Simulation summary

GGA-PBEsol gives N diffusion along the coincidence interface between Mo (110) and the (0001) face of β-Si$_3$N$_4$ (15:2 coincidence cell, rotation angle 19.5°, Si$_3$N$_4$ strained by 3.6% and 1.5%) (remark: the same calculation in r2SCAN missed its lab check; an idealized interface) a substitutional nitrogen energy relative to the most stable nitrogen state there of 1.24 eV and a relative stability of the N interstitial (energy above the lowest-energy N state there) of 0.00 eV.
RPBE predicts that N diffusion along the Σ5 (210)[001] symmetric tilt grain boundary in fcc Ir (remark: the same calculation in r2SCAN missed its lab check) has a substitutional nitrogen energy relative to the most stable nitrogen state there of 0.35 eV and a relative stability of the N interstitial (energy above the lowest-energy N state there) of 0.00 eV.